Computed values

According to rev-vdW-DF2, the HCOOH* → CHOH* + O* step on an Ru(0001) slab with 3.1 Me-amd per nm² already adsorbed (1.59 nm² cell, Me-amd: N,N'-dimethylacetamidinate) (remark: this method missed its lab check on clean surfaces' barriers) has an activation barrier relative to the adsorbed reactant of 0.83 eV and a transition-state energy relative to the gas-phase reactant of 0.36 eV. According to RPBE//rev-vdW-DF2, Al(N(CH3)2)F(ads) → AlF(ads) + N(CH3)2(ads) on D0₂₃ ZrAl3(110) (Al-terminated) has an activation barrier relative to the adsorbed reactant of 0.78 eV. According to r²SCAN+rVV10//rev-vdW-DF2, the reaction SiCl4* → SiCl3* + Cl* on Ni/Si-terminated NiSi(111) precovered with 1.9 (Cp) per nm² (1.54 nm² cell) (remark: the same calculation in rev-vdW-DF2 missed its lab check on clean surfaces' barriers; the saddle is mainly another motion than the bond's breaking) has an activation barrier relative to the adsorbed reactant of 0.49 eV and a transition-state energy relative to the gas-phase reactant of -0.01 eV. According to optB88-vdW//rev-vdW-DF2, scission of surface-bound RhCl(CO)2 into surface-bound RhCl(CO) and CO on Rh(211) predosed with Si to 3.7 atoms/nm² (simulation cell of 1.07 nm² in the surface plane) (remark: the same calculation in rev-vdW-DF2 missed its lab check on clean surfaces' barriers; a bond is so stretched that an adsorbate may be little more than its pieces; a ligand is bound by another atom than usual; an adsorbed state may be short-lived; it may split as it lands) has an activation barrier relative to the adsorbed reactant of 0.02 eV. At the r²SCAN+rVV10//rev-vdW-DF2 level, the elementary step CH3OH* → CH3O* + H* on Ir(111) precovered with 1.9 cyclopentadienyl groups per nm² (simulation cell of 1.61 nm² in the surface plane) (remark: the same calculation in rev-vdW-DF2 missed its lab check on clean surfaces' barriers; the layer has a lower arrangement that the search missed) shows an activation barrier relative to the adsorbed reactant of 0.57 eV and a reverse barrier referenced to the products adsorbed separately of 0.78 eV. At the optB88-vdW//rev-vdW-DF2 level, the reaction Cu(Me-amd)* → Cu* + Me-amd* on Al-terminated θ-CuAl2(001) precovered with 21.9 Cu per nm² (1.46 nm² cell, Me-amd: N,N'-dimethylacetamidinate) (remark: the same calculation in rev-vdW-DF2 missed its lab check on clean surfaces' barriers; the surface itself rearranges; the layer rearranges into a lower form than its reference; an adsorbed state may be short-lived; the layer has a lower arrangement that the search missed; the barrier may be too high, as the path starts above the reactants' lowest state; counts from the reactant's rearranged layer; the top may be too high, as its layer is in a higher form than the reactant's; the layer is metastable) shows an activation barrier relative to the adsorbed reactant of 0.81 eV. According to r²SCAN+rVV10//rev-vdW-DF2, the reaction RuCl4* → RuCl3* + Cl* on Al-terminated RuAl(100) precovered with 14.9 Al per nm² (1.07 nm² cell) (remark: the same calculation in rev-vdW-DF2 missed its lab check on clean surfaces' barriers; an adsorbed state may be short-lived; the saddle has no imaginary mode on a rigid slab; the layer is metastable; the saddle is mainly another motion than the bond's breaking; may be bound too weakly, as this method favours another spin) has an activation barrier relative to the adsorbed reactant of 0.13 eV.